Task: estimate the r²SCAN result for ordered AuGa₁.₅Al₀.₅ [P4/mmm].
Answer: D_calc 9.37 g/cc, energy above the convex hull of competing phases 1 meV per atom, cohesive energy 3.43 eV per atom and DOS at the Fermi level 0.27 per eV per atom

Q: What does r2SCAN+rVV10 give for Sc₃YTe₆ [Pm]?
A: The theoretical E_g^dir is 0.55 eV.

Q: What does r2SCAN+rVV10 give for Mg2NiP2 [P3]?
A: The atomic volume is 17.5 A^3/atom.

Q: What does r²SCAN give for W3SiN5 [P-3]?
A: The net magnetic moment μ is 0.00 μB/atom.

Task: estimate the r²SCAN result for SrLa2CuO5 [Pnma].
Answer: formation enthalpy -2.83 eV per atom

Q: What does r²SCAN give for ordered In₀.₂₅Al₀.₇₅As [P4̄3m]?
A: The compression modulus is 71 GPa.

Q: What does PBEsol give for Ba₁₀Ir₃O₂₀ [C2]?
A: The highest magnetic moment on any atom is 1.02 Bohr magnetons, the magnetization is 0.00 T and the energetic preference for ferromagnetism over the lowest-lying alternative ordering is -65 meV per magnetic atom.

Task: estimate the r²SCAN result for Be₂Mn [P6₃/mmc].
Answer: rigidity modulus 154 GPa and E-modulus 309 GPa